When the reaction [C6H5O3P]H* + MoCl5 → [C6H5O3P]MoCl4* + HCl at a full inhibitor layer of phenylphosphonic acid (bound by PhPO3H2 + OH* → PC6H6O3* + H2O; 3.4 per nm²) on amorphous SiO2 with 4.1 OH per nm² (1.45 nm² cell, gas at 10 Pa) is calculated with transition-state theory on rev-vdW-DF2//r2SCAN+rVV10 (remark: not checked against measurements; a chelated product may be lower; from a constrained structure, not a true saddle; one patch of a glass that a learned potential made; the products lie above the transition state; the slab has a lower form; with estimated vibrations), the log10(r_net / s⁻¹) per site at 250 °C, competing reactions neglected is -5.8, the log10(r_net / s⁻¹) per site at 400 °C, competing reactions neglected is -4.2 and the log10(r_net / s⁻¹) per site at 550 °C, competing reactions neglected is -3.1.